Simulation summary

acac* + CH3OH* → Hacac* + CH3O* on Mo(111), Hacac: acetylacetone (enol), acac: acetylacetonate by rev-vdW-DF2 (remark: the saddle has no imaginary mode on a rigid slab) → length of the breaking O-H bond in the transition state 1.35 Å, O-H bond length in the transition state (forming bond) 1.11 Å, net Bader charge on the adsorbate in the activated complex -1.75 e, ΔZPE‡ (forward) -0.07 eV